{"compound": "H2InI5", "space_group": "P1, #1", "method": "r2SCAN+D4", "formation energy [eV/atom]": -0.50}
{"compound": "AlRhF6", "space_group": "R-3, #148", "system": "+3% uniaxial strain along [1-100], other dimensions held", "method": "DFT (r2SCAN)", "average nearest-neighbor distance [Å]": 1.832, "shortest F nearest-neighbour distance [Å]": 1.806, "distance from F to its farthest first-shell neighbor [Å]": 1.993}
{"compound": "Ba2Ta2O7", "space_group": "Imma", "method": "optB88-vdW", "theoretical energy band gap [eV]": 3.05}
{"compound": "TiCuAl2", "space_group": "P4/mmm, #123", "method": "PET-OMat-S (machine-learned potential)", "VRH shear modulus G [GPa]": 70.62, "VRH-averaged elastic modulus E [GPa]": 175.6, "stiffness matrix element C11 [GPa]": 186.1, "stiffness matrix element C12 [GPa]": 71.13, "stiffness matrix element C13 [GPa]": 84.02, "stiffness matrix element C33 [GPa]": 174.9}
{"compound": "KLuRuH6", "space_group": "F-43m, #216", "method": "PBEsol+SOC", "electron band mass [m0]": 0.69}
{"compound": "AuIn", "space_group": "P63/mmc, #194", "method": "DFT (PBEsol)", "electron-phonon resistivity at 300 K [μΩ-cm]": 11.0}
{"compound": "Rb3TaSeTe3", "space_group": "R3m, #160", "method": "DFT (r2SCAN)", "volumetric mass density [g/cm^3]": 4.427, "average nearest-neighbor distance [Å]": 2.847, "lattice parameter a [Å]": 12.62, "c lattice constant [Å]": 7.333, "average nearest-neighbor distance at the 5-coordinate Rb site [Å]": 3.654}
{"compound": "CaGeSi", "space_group": "Imma", "method": "hybrid DFT (HSE06)", "electronic DOS in a window of about ±0.2 eV centered on the Fermi energy [states/eV per atom]": 0.344}